Computed values

Formula	Symmetry	Case	Method	Remark	Result
rock-salt muriate of potash	-	neutral Cl vacancy, q=0, unpaired electrons: 1	RPA+ on r2SCAN's orbitals	this method missed its lab check	formation energy (against half a free Cl2 molecule) 4.95 eV
LaCr4Al8	I4/mmm	(110) surface, ending in 2 Al over 2 Al and 2 Cr	r2SCAN	-	work function 4.1 eV
monoclinic Ti$_{2}$PbO$_{6}$	C2/m, no. 12	Cl dopant on an O site, lattice site 4i, frac. coords [0.35, 0, 0.89]	r2SCAN with HSE06 band edges	-	transition level below conduction band (+1/0) 0.01 eV
Ti$_{1.5}$Zr$_{1.5}$Si	P4$_{2}$/n, no. 86	randomly substituted solid solution	r2SCAN	-	volume 19 Å³ per atom